DFT results

compound	symmetry	functional	remark	ω_max(Γ) [cm^-1]
C4H5BrN2O	P-1	r2SCAN+D3(BJ)	without LO-TO splitting	3620